Simulation summary

formula & system & experimental value & theory & surface energy [J/m²] \\
\hline
beta-W & (100) facet & W (Im-3m): mean surface energy 2.765 J/m² & r²SCAN & 3.61 \\